Computed values

[TM] ordered Hf0.6Zr0.4S0.4Se1.6 (space group Cm), ultrathin sheet, 1-layer: electron affinity = 5.03 eV